First-principles data

Compound & Symmetry & Method & Result \\
\hline
K3NpCl6 & R-3 & r2SCAN+rVV10 shifted to the HSE06 gap & refractive index at long wavelengths 1.57; electronic permittivity 2.46; refractive index at 589 nm 1.58; birefringence at long wavelengths 0.023; birefringence at 589 nm 0.028; Abbe number 45 \\
K$_2$FeMo$_2$O$_8$·2H$_2$O & P-1 & r2SCAN+U shifted to the HSE06 gap & refractive index at long wavelengths 1.83; electronic permittivity 3.36; refractive index at 589 nm 1.88; birefringence at long wavelengths 0.072; birefringence at 589 nm 0.097; Abbe number 21 \\
Er$_2$Cs$_3$Br$_9$ & R-3c & r2SCAN+rVV10 shifted to the HSE06 gap & refractive index at long wavelengths 1.81; electronic permittivity 3.27; refractive index at 589 nm 1.84; birefringence at long wavelengths 0.018; birefringence at 589 nm 0.020; Abbe number 33 \\
TbHoO$_2$CN$_2$ & P3m1 & r2SCAN shifted to the HSE06 gap & refractive index at long wavelengths 1.95; electronic permittivity 3.81; refractive index at 589 nm 1.99; birefringence at long wavelengths 0.322; birefringence at 589 nm 0.352; Abbe number 38 \\
PbPdNpO6 & P-31c & r2SCAN shifted to the HSE06 gap & refractive index at long wavelengths 2.56; electronic permittivity 6.54; refractive index at 589 nm 2.86; birefringence at long wavelengths 0.141; birefringence at 589 nm 0.150; onset of direct absorption at 1 per μm 2.39 eV \\
RbFr$_3$Te$_2$O$_8$ & P-3m1 & r2SCAN shifted to the HSE06 gap & refractive index at long wavelengths 1.69; electronic permittivity 2.86; refractive index at 589 nm 1.72; birefringence at long wavelengths 0.034; birefringence at 589 nm 0.037; Abbe number 39 \\
CsAgZnSe2 & Cmme & r2SCAN+rVV10 shifted to the HSE06 gap & refractive index at long wavelengths 2.31; electronic permittivity 5.33; refractive index at 589 nm 2.45; birefringence at long wavelengths 0.101; birefringence at 589 nm 0.138; Abbe number 12 \\
ScBiO$_3$ & R-3 & r2SCAN shifted to the HSE06 gap & refractive index at long wavelengths 2.32; electronic permittivity 5.37; refractive index at 589 nm 2.41; birefringence at long wavelengths 0.012; birefringence at 589 nm 0.003; Abbe number 20 \\
CoNb$_3$P$_6$O$_{24}$ & P1 & r2SCAN+U shifted to the HSE06 gap & refractive index at long wavelengths 1.80; electronic permittivity 3.24; refractive index at 589 nm 1.85; birefringence at long wavelengths 0.034; birefringence at 589 nm 0.044; Abbe number 19 \\
PuZn$_2$KCl$_8$ & R-3 & r2SCAN+rVV10 shifted to the HSE06 gap & refractive index at long wavelengths 1.69; electronic permittivity 2.85; refractive index at 589 nm 1.71; birefringence at long wavelengths 0.018; birefringence at 589 nm 0.019; Abbe number 52 \\
OsCs$_5$O$_6$ & C2/m & r2SCAN shifted to the HSE06 gap & refractive index at long wavelengths 2.15; electronic permittivity 4.61; refractive index at 589 nm 2.15; birefringence at long wavelengths 0.134; birefringence at 589 nm 0.271; onset of direct absorption at 1 per μm 1.29 eV \\
K2LaIO6 & Fm-3m & r2SCAN shifted to the HSE06 gap & refractive index at long wavelengths 1.81; electronic permittivity 3.28; refractive index at 589 nm 1.84; Abbe number 44; onset of direct absorption at 1 per μm 5.24 eV; calculated onset above band gap 0.90 eV \\
La4Ge3S12 & R3c & r2SCAN shifted to the HSE06 gap & refractive index at long wavelengths 2.49; electronic permittivity 6.22; refractive index at 589 nm 2.64; birefringence at long wavelengths 0.008; birefringence at 589 nm 0.008; Abbe number 13 \\
Sm$_2$SeO$_6$ & P2$_1$/c & r2SCAN shifted to the HSE06 gap & refractive index at long wavelengths 1.93; electronic permittivity 3.74; refractive index at 589 nm 1.96; birefringence at long wavelengths 0.033; birefringence at 589 nm 0.034; Abbe number 48 \\
MoLiCs$_2$Br$_6$ & Fm-3m & r2SCAN+U+rVV10 shifted to the HSE06 gap & refractive index at long wavelengths 1.94; electronic permittivity 3.78; refractive index at 589 nm 2.01; Abbe number 19; onset of direct absorption at 1 per μm 3.57 eV; calculated onset above band gap 0.58 eV \\
RaCa$_6$O$_{17}$P$_4$ & R-3m & r2SCAN shifted to the HSE06 gap & refractive index at long wavelengths 1.69; electronic permittivity 2.85; refractive index at 589 nm 1.70; birefringence at long wavelengths 0.003; birefringence at 589 nm 0.003; Abbe number 68 \\
ErAl$_3$B$_4$O$_{12}$ & R32 & r2SCAN shifted to the HSE06 gap & refractive index at long wavelengths 1.71; electronic permittivity 2.94; refractive index at 589 nm 1.73; birefringence at long wavelengths 0.060; birefringence at 589 nm 0.061; Abbe number 80 \\
BiBr$_3$ & C2/m & r2SCAN shifted to the HSE06 gap + spin-orbit coupling & refractive index at long wavelengths 2.37; electronic permittivity 5.60; refractive index at 589 nm 2.63; birefringence at long wavelengths 0.065; birefringence at 589 nm 0.109; onset of direct absorption at 1 per μm 2.54 eV \\
BaNa$_2$SiO$_4$ & I-42m & r2SCAN shifted to the HSE06 gap & refractive index at long wavelengths 1.67; electronic permittivity 2.78; refractive index at 589 nm 1.69; birefringence at long wavelengths 0.031; birefringence at 589 nm 0.033; Abbe number 52 \\
NaGaP2Se6 & P-31c & r2SCAN+rVV10 shifted to the HSE06 gap & refractive index at long wavelengths 2.70; electronic permittivity 7.29; refractive index at 589 nm 3.00; birefringence at long wavelengths 0.407; birefringence at 589 nm 0.593; onset of direct absorption at 1 per μm 2.35 eV \\
SnCaF$_6$ & P312 & r2SCAN shifted to the HSE06 gap & refractive index at long wavelengths 1.42; electronic permittivity 2.01; refractive index at 589 nm 1.42; birefringence at long wavelengths 0.010; birefringence at 589 nm 0.011; Abbe number 92 \\
PuRbGeTe$_3$ & P2$_1$/m & r2SCAN+rVV10 shifted to the HSE06 gap & refractive index at long wavelengths 2.84; electronic permittivity 8.06; refractive index at 589 nm 3.12; birefringence at long wavelengths 0.590; birefringence at 589 nm 0.668; onset of direct absorption at 1 per μm 1.34 eV \\
C$_{17}$H$_{10}$Br$_2$O$_4$S & P-1 & r2SCAN+rVV10 shifted to the HSE06 gap & refractive index at long wavelengths 1.88; electronic permittivity 3.53; refractive index at 589 nm 1.96; birefringence at long wavelengths 0.289; birefringence at 589 nm 0.362; Abbe number 14 \\
Gd$_2$Ba$_2$O$_5$ & P4mm & r2SCAN shifted to the HSE06 gap & refractive index at long wavelengths 1.94; electronic permittivity 3.75; refractive index at 589 nm 1.98; birefringence at long wavelengths 0.022; birefringence at 589 nm 0.027; Abbe number 33 \\